Calculated properties

ordered CdAs1.5P0.5 [C2]
functional: PBEsol
remark: doubtful
mh* (harmonic average over directions): 0.182 m_0

Al2NiCo [P21]
functional: PBEsol
near-Fermi-level density of states (DOS, window half-width ≈ 0.2 eV): 0.767 states/eV per atom

Sn3HgSeTe3 [Amm2]
functional: SevenNet-0 (machine-learned potential)
cell volume per atom: 32 A^3/atom

SnSb2Te4 [R-3m]
functional: rev-vdW-DF2
lattice constant a: 4.370 Å
lattice constant c: 41.44 Å
density ρ: 6.343 g/cm³
mean nearest-neighbor separation: 3.084 Å
mean interlayer distance: 13.81 Å
measured: a = 4.298, c = 41.57 Å (trigonal), density 6.493 g/cm³ (trigonal, calculated from lattice parameters)